Computed values

diffusion of Cl along the Σ11 (113)[11̄0] symmetric tilt GB in fcc Ir was studied in r²SCAN (remark: this method missed its lab check), where its segregation energy relative to the most stable site in bulk Ir (negative = favourable) equals -1.03 eV.